Calculated properties

| Formula | Case | Functional | Remark | Result |
|---|---|---|---|---|
| β-Si3N4(0001) surface terminated with 6.0 NH2 and 6.0 NH per nm² | band of the antisymmetric Si-N stretch of NH bonded to two Si (one mode per cell) at the reacting site after the step N-H* + SiHCl3 → N-SiHCl2* + HCl, simulation cell of 1.5 nm² | DFT-PBEsol | such values missed their lab check in r2SCAN+rVV10; the product may have lower forms | harmonic vibrational wavenumber ν̃ 976 1/cm |
| shorted Hf0.5Zr0.5O2-based FeCAP (Pca21 phase, (111) orientation) with Pt(111) electrodes | 6 cation planes thick, ordered alloy, fcc Pt strained to fit the film, abrupt single-domain model, polarization counted from cubic fluorite, with 1/2 N added for each outermost cation at its top interface, polarized away from the top interface, at the interface that the polarization points away from | r2SCAN+rVV10 | not checked against measurements; an electrode reconstructed | areal density of N-N bonds 2.2 per nm²; shortest length of N-N bonds 1.20 Å; mean length of N-N bonds 1.20 Å |
| free-standing (001) slab of polar orthorhombic (Pca21) ZrO2 with 6 cation layers | P along [001], 1×2 supercell, 2 each of OH⁻ on the (+) polar surface and H⁺ on the (−) polar surface, Zr-site doping with 1 Ba plus 1 O vacancy per 53 Å² supercell, Ba in cation layer 1 counted from the (−) surface | r2SCAN+rVV10 | not checked against measurements; includes a lasting rearrangement of the host | energy of solution per Ba ion, rock-salt BaO taken up, monoclinic ZrO2 given off -2.010 eV per Ba |
| Al substituting for Ru at the coincidence interface of RuAl(110) with O-terminated α-quartz SiO2(0001) | one antisite atom per 1.26 nm², matched at 10:6 surface cells, rotated by 0°, SiO2 strained by 1.1% and -1% | DFT (r2SCAN) | this method missed its lab check; an idealized interface, with no sites tried inside the SiO2; the partner has distorted; the host has moments that may be an artifact; the interface was relaxed in a higher electronic state; the conductor would break within itself first; the fracture surfaces are metastable; the bare oxygen-rich face may have a lower form | Rice–Wang ΔW_sep per antisite atom (RuAl fracture surface, < 0 embrittling) 0.12 eV; ΔW_sep per area (antisite on the RuAl fracture surface) 0.02 J/m^2 |
| HfO2/SiO2 bilayer on (001) silicon | O atom (bonded to 1 Si at 1.69 Å and 2 Hf at 2.08 to 2.31 Å; 2.5 Å from the defect's centre; 0.2 Å into the amorphous SiO2 from the SiO2/HfO2 interface nearest the channel's upper face) at an O vacancy (charge 0; 2.1 Å into the amorphous SiO2 from the SiO2/HfO2 interface nearest the channel's upper face) in a stack | HSE06 ΔSCF | atoms' shifts narrowly missed their lab check; one small model of the interface | O 1s core-level shift relative to the same atom in the defect-free structure -0.26 eV |
| hydroxylated anatase TiO2(001), with 4.7 terminal OH per nm² | N atom (in C2H8NOTi; bonded to H, 2 C and Ti; donating an H bond to O) of the adsorbed product of the step (O)2Ti(NMe2)2* + H2O → (O)2Ti(NMe2)(OH)* + HNMe2 (earlier: Ti(NMe2)4 binds at O-H and loses NMe2 as HNMe2, then the grafted group loses NMe2 as HNMe2 to another O-H), coverage 0.78 per nm² | HSE06 ΔSCF on r2SCAN+rVV10 geometries | its lab check passed, but had no case like this; the real surface's full reconstruction is left out; one NMe2 had taken a further hydrogen beforehand, which the equation doesn't show; the product may have lower forms | N 1s core ionization energy (relative to the vacuum level of the surface with no adsorbate, calibrated using one experimental peak) 406.22 eV |
| hydroxylated monoclinic ZrO2(001), with 7.5 bridging OH per nm², after adsorbing 0.9 HF per nm² | 1.07 nm² cell | RPBE//r2SCAN+rVV10 | - | modification-induced vacuum level shift, measured against the potential deep inside the slab 0.06 eV |
| interstitial H atom near the interface of a SiO2 layer on Si(001) | distance 0.6 Å into a-SiO2 from interface 1, bonding: 2 Si (charge +1), 1 Si (charge -1), E_F = VBM of Si, referenced to H2 molecules | HISS | one site in one model; its rebonding leaves an atom further out short of a bond; not checked against measurements | ΔE_f, charge state 0 1.34 eV |